PF3-precovered (1.8 nm⁻²), Si-terminated CoSi2(111) with adsorbed SiH3SiH2, periodic surface cell of 1.12 square nanometres by r2SCAN+rVV10//rev-vdW-DF2 (remark: the same calculation in rev-vdW-DF2 missed its lab check on clean surfaces; an adsorbed state may be short-lived) → formation energy (against SiH4(g) and H2(g)) -1.09 eV
4H-SiC in P63mc, Al on Si's site next to interstitial F, in its lowest form at each charge by DD-r2SCAN (remark: not checked against measurements) → lowest principal value of the elastic dipole (positive if it expands the crystal) (charge 0) 11.9 eV, middle principal value of the elastic dipole (positive if it expands the crystal) (charge 0) 12.5 eV, highest principal value of the elastic dipole (positive if it expands the crystal) (charge 0) 30.7 eV
wurtzite Ga0.67Sc0.33N(0001) capacitor with short-circuited W(110) electrodes, 8 cation planes thick, ordered alloy with zigzag chains of the minority cation, bcc W strained to the film, single domain by LDA on r2SCAN+rVV10 geometries (remark: the same calculation in HSE06 missed its lab check; an interface reacted) → electron barrier (interface that the polarization points away from) 0.96 eV, electron barrier (interface that the polarization points toward) 1.57 eV, hole barrier (interface that the polarization points away from) 2.12 eV, hole barrier (interface that the polarization points toward) 1.51 eV
reaction MoO2(acac)2* → MoO2(CH3C(O)CHC(CH2)O)(acac)* + H* on Mo(321) precovered with 9.0 NH per nm², 1.67 nm² cell, acac: acetylacetonate by r2SCAN+rVV10//rev-vdW-DF2 (remark: the same calculation in rev-vdW-DF2 missed its lab check on clean surfaces' barriers; the layer rearranges into a higher form than its reference, and a lower one may exist; the search may have missed a lower arrangement of the layer; the clean surface was searched harder than the layer; it binds differently on the clean surface) → energy of the transition state less that on the clean surface, both relative to the gas 3.72 eV
gaseous V(NEtMe)3, name: tris(ethylmethylamido)vanadium by binary-encounter-Bethe (BEB) theory on G0W0 levels//ωB97X-D3(BJ) (remark: not checked against measurements) → peak total electron-impact ionization cross section 40.5 Å², electron energy at the peak of the ionization cross section 73 eV
a bilayer of GaSe-type Ga2SeTe (Se-Ga-Ga-Te from the bottom) on GaSe-type Ga2SeTe (Te-Ga-Ga-Se from the bottom) sliding from AbbA BccB to AbbA CaaC stacking, sites lettered from the bottom, anions in capitals by optB86b-vdW (remark: not checked against measurements) → lattice constant (fixed at the lone layer's) 3.935 Å, change in the electrostatic potential step (vacuum above minus below) 28.1 mV, switchable 2D polarization (half the magnitude of the change in the vertical dipole per area) 0.124 pC/m, 2D elastic constant C11 of one layer 65.1 N/m, 2D elastic constant C12 of one layer 14.3 N/m
interstitial oxygen in amorphous indium gallium zinc oxide (In:Ga:Zn = 2:1:3), at a site where it rests at charge 0 as a peroxide ion, with O bonded to Zn at 2.01 Å, Ga at 2.13 Å, Zn at 2.39 Å, and O bonded to Zn at 1.98 Å, Zn at 2.09 Å, In at 2.50 Å by HSE06 (remark: a learned potential made the glass; not checked against measurements, and a related check on crystals missed; the RPA puts such levels lower in energy; one site in one model; includes a lasting rearrangement of the glass) → transition level below conduction band (0/-2) 0.40 eV
HfZrO4 in Pc, Al on Zr's site next to Y on Hf's site, polar orthorhombic phase, Hf and Zr in alternate (001) planes, charge -1, spin 1/2, about C1 symmetry, nucleus: Zr with 7 O at 2.02 to 2.40 Å, 2.4 Å from the atom with the most spin by PBEsol on HSE06 geometries (remark: this charge is never the stable one; the isotropic part lacks core polarization) → axial ⁹¹Zr hyperfine coupling b (A∥ = a + 2b) -0.26 MHz